LaAuO (R-3m, No. 166)
functional: DFT (r2SCAN)
electron effective mass: 0.62 m_e

La2Pt4GaSn3 (P-4m2)
functional: DFT (r2SCAN)
states at the Fermi level per eV per atom of its element (La 5d): 0.78
states at the Fermi level per eV per atom of its element (La 4f): 0.086
states at the Fermi level per eV per atom of its element (Pt 5d): 0.29
states at the Fermi level per eV per atom of its element (Ga 4s): 0.034
states at the Fermi level per eV per atom of its element (Ga 4p): 0.46
states at the Fermi level per eV per atom of its element (Sn 5s): 0.028

ScZrPd (P4mm, No. 99)
functional: DFT (r2SCAN)
colour CIELAB (L*): 81
colour CIELAB (a*): -1
colour CIELAB (b*): 11
colour CIELAB (C*): 11

Pt(NH3)2(NO2)2 (C2/m, No. 12)
functional: r²SCAN+rVV10 shifted to the HSE06 gap
refractive index at 589 nm (at 37° from a): 1.61
refractive index at 589 nm (at 44° from c): 1.99
refractive index at 589 nm (along b): 1.99
experiment: Pt(NH3)2(NO2)2 (monoclinic): refractive index 1.711 (single crystal, at 589 nm, least principal value, cis isomer)

Li2MnNpS4 (P2/m, No. 10)
functional: hybrid DFT (HSE06)
computed least direct gap: 1.93 eV

MoNi15Zn4 (P4/mmm)
functional: DFT (r2SCAN)
computed band gap: 0.00 eV

CaPdSn2 (P2_1/m, No. 11)
functional: DFT (r2SCAN)
field gradient Vzz (Ca): 1.57 ×10²¹ V/m²
field gradient's asymmetry (Ca): 0.17
quadrupole coupling size (Ca): 1.55 MHz
highest NQR line (Ca): 0.331 MHz
field gradient Vzz (Pd): -4.52 ×10²¹ V/m²
field gradient's asymmetry (Pd): 0.03

TlIn2NpBr6 (R3, No. 146)
functional: r²SCAN+U
sizes of spin moments (with spin-orbit coupling, Np): 3.64 μB
net spin moment (with spin-orbit coupling): 3.88 μB per formula unit

RbFePuS3 (P2_1/m, No. 11)
functional: r²SCAN+rVV10
magnetisation: 0.072 T
spin polarisation at Fermi level: 100 %

PdAg4Au (C2/m, No. 12)
functional: DFT (r2SCAN)
field gradient Vzz (Pd): -1.39 ×10²¹ V/m²
field gradient's asymmetry (Pd): 0.07
quadrupole coupling size (Pd): 22.2 MHz
highest NQR line (Pd): 6.67 MHz

Tl2MgPu3O12 (P-1, No. 2)
functional: r²SCAN+U
volume: 17.3 Å³/atom

Pd8AsP2 (Cm, No. 8)
functional: DFT (r2SCAN)
electrons per atom (filled shells, Pd 4d): 9.2
band centre from the Fermi level (filled shells, Pd 4d): -3.23 eV
electrons per atom (filled shells, As 4s): 1.7
band centre from the Fermi level (filled shells, As 4s): -11.64 eV
electrons per atom (filled shells, As 4p): 3.5
band centre from the Fermi level (filled shells, As 4p): -4.41 eV

Cs5CdNi4F15 (P6_3/mmc, No. 194)
functional: r²SCAN+U shifted to the HSE06 gap
onset of direct absorption at 1 per μm: 6.16 eV
computed onset above band gap: 0.19 eV
onset of direct absorption at 10 per μm: 7.51 eV
direct absorption at 589 nm: 0.00 per μm
efficiency of an ideal solar cell 0.5 μm thick by direct absorption: 0.0 %

ScPd2Si2 (P4/nmm, No. 129)
functional: DFT (r2SCAN)
interband ε2 (0.5 eV): 44
interband ε2 (0.75 eV): 22
interband ε2 (1 eV): 22
interband ε2 (1.25 eV): 20
interband ε2 (1.5 eV): 17
interband ε2 (2 eV): 16

Ca2PdZn3 (R-3m, No. 166)
functional: DFT (r2SCAN)
permittivity at 633 nm (ε1): -14
permittivity at 633 nm (ε2): 11

Fr2RbTaPo4 (I-42m)
functional: r²SCAN+rVV10
electron density of states mass: 1.1 m_e
effective density of conduction states at 300 K: 2.9e+19 per cm³
distance to the next conduction band: 0.00 eV
hole mass: 1.0 m_e
hole density of states mass: 1.6 m_e
effective density of valence states at 300 K: 5.1e+19 per cm³

NpAm4O10 (I4/mmm, No. 139)
functional: DFT (r2SCAN)
mean Bader basin volume (Np): 14.9 Å³
mean Bader basin volume (Am): 15.2 Å³
mean Bader basin volume (O): 11.9 Å³

KAgBiCl5 (C2/c, No. 15)
functional: r²SCAN+rVV10
volume: 29.5 Å³/atom

PaCl3 (Cmcm, No. 63)
functional: r²SCAN+rVV10
hole density of states mass: 20 m_e
effective density of valence states at 300 K: 2.2e+21 per cm³
distance to the next valence band of its spin: 0.00 eV

C22H42Cl4N4Pd (C2/m, No. 12)
functional: r²SCAN+rVV10
formation energy: -0.22 eV/atom

ScRh3Ga2 (P-3m1, No. 164)
functional: DFT (r2SCAN)
absorption of a small sphere in water (400 to 700 nm): 14 μm²/μm³
absorption of a small sphere in water (700 to 1350 nm): 5.5 μm²/μm³

C18H12FNO3 (P-1, No. 2)
functional: r²SCAN+rVV10
electron mass (along [110]): 1.9 m_e
electron mass (at 6° from [1−10]): 43 m_e

tin disulfide (Fd-3m, No. 227)
functional: GW (G0W0@r²SCAN)
computed band gap: 2.31 eV
experiment: SnS2 (berndtite, P-3m1): band gap 2.1 eV

Ca4MgAl3 (Pbcm, No. 57)
functional: DFT (r2SCAN)
field gradient Vzz (Mg): -2.08 ×10²¹ V/m²
field gradient's asymmetry (Mg): 0.43
quadrupole coupling size (Mg): 10.0 MHz
highest NQR line (Mg): 2.90 MHz

La3Ta2O2N5 (I4/mmm, No. 139)
functional: DFT (r2SCAN)
electron effective mass: 0.21 m_e

Zr2Rh2In (P4/mbm, No. 127)
functional: DFT (r2SCAN)
volume: 18.7 Å³/atom

Mo4Ir5Zn (P4/mmm, No. 123)
functional: DFT (r2SCAN)
mean interband ε2 from 800 to 2500 nm: 39

BaPtGe3 (I4mm)
functional: DFT (r2SCAN)
interband ε2 (0.5 eV): 65
interband ε2 (0.75 eV): 26
interband ε2 (1 eV): 34
interband ε2 (1.25 eV): 22
interband ε2 (1.5 eV): 12
interband ε2 (2 eV): 17

YScAsTe (R3m, No. 160)
functional: r²SCAN+rVV10
interband ε2 (3 eV): 9.2
interband ε2 (5 eV): 8.0

Y3ScS6 (Pnnm, No. 58)
functional: r²SCAN shifted to the HSE06 gap
refractive index at 589 nm (along a): 2.87
refractive index at 589 nm (along b): 2.91
refractive index at 589 nm (along c): 2.86

Ca3V10O25 (P1, No. 1)
functional: r²SCAN+U
magnetic moment: 0.16 μB/atom

Ba2Pt6BAs (R-3m, No. 166)
functional: DFT (r2SCAN)
mean Bader charge (Ba): 1.34 e
mean Bader charge (Pt): -0.49 e
mean Bader charge (B): 0.21 e
mean Bader charge (As): 0.05 e